Within r²SCAN, a substitutional indium impurity at the silicon site (In_Si) in C40 tungsten disilicide (1/18 substitution) is found to have a calculated HOMO-LUMO energy gap ΔEHL of 0.000 eV.
Within HSE06, the (100) surface of anatase TiO2 in I41/amd (7.6 Å film) is found to have a calculated energy band gap of 3.90 eV. Experimentally, bulk TiO2 (anatase, I41/amd) has a band gap of 3.29 eV.
ordered Cd₀.₅Zn₀.₅O in #26 was studied in MACE-MPA-0+D3(BJ) (machine-learned potential), where its heat of formation equals -1.35 eV/atom.
Within rev-vdW-DF2, a neutral silicon interstitial (Siᵢ) in BaSi₆N₈O in #44 (vs. pure elements, 32 atoms/cell) (remark: doubtful: it includes the strain energy of another functional's geometry) is found to have a formation energy of 4.64 eV.
Cs₂PbSnBr₄Cl₂ in #139 was studied in PET-MAD-S 1.6 (machine-learned potential), where its heat of formation equals -1.60 eV/atom.
Within PBE+D3(BJ), a nanosheet of ordered PtSe₁.₅Te₀.₅ in #156 (3 ML) is found to have a N(E) within ~0.2 eV of EF of 0.275 states/eV per atom.
Within PBEsol+D3, the (100) surface of InGaAlAs₃ in #44 (8.2 Å thick film) (remark: doubtful: it includes the strain energy of another functional's geometry) is found to have a specific surface energy of 0.82 J/m^2.
ordered Mg₀.₇₅Zn₀.₂₅O in #123 was studied in PBEsol, where its heat of formation equals -2.47 eV/atom.